## gaseous CoH(cod)⁺, doublet, rearranged, cation of: (1,5-cyclooctadiene)hydridocobalt
PBE0-D3(BJ)//ωB97X-D3(BJ) results
remark: a ground state's spin is unsure
electronic energy of the quartet relative to the doublet: 0.16 eV